D022 VNi3, +3.38% shear strain between [100] and [001]
functional: MEAM (force field)
energy relative to the unstrained cell: 4.492 meV/atom
shear stress: 3.555 GPa

anatase TiO2
functional: DFT (PBEsol)
energy of formation: -3.16 eV per atom
lab value: formation enthalpy -939.7 kJ/mol (anatase, 298 K)

Ga6N5As [P31m, #157]
functional: SevenNet-0+D3(BJ) (machine-learned potential)
elastic constant C44: 41.47 GPa
Poisson's ratio (Hill average): 0.323
Vickers hardness (empirical estimate): 6.832 GPa
longitudinal speed of sound in a polycrystal: 5.389 km/s
transverse speed of sound in a polycrystal: 2.755 km/s
elastic Debye temperature: 390.0 K

In-Sn compound In3Sn2 [P-3m1, #164]
functional: DFT-LDA
calculated band gap: 0.00 eV

Nb-Ti-Mo compound NbTiMo4 [Cmm2, #35]
functional: DFT (PBEsol)
elastic Debye temperature: 407.2 K

Na2YBiTe4 [P2/m], +1% biaxial strain in the (100) plane
functional: WC
energy relative to the unstrained cell: 0.955 meV/atom
mean in-plane stress, positive in tension: 0.465 GPa

sinoite (Si2N2O), -1.5% biaxial strain in the (010) plane
functional: r2SCAN meta-GGA
calculated smallest direct gap: 5.878 eV

Zr2N2Te [P63/mmc, #194]
functional: SevenNet-0 (machine-learned potential)
energy of formation: -1.37 eV per atom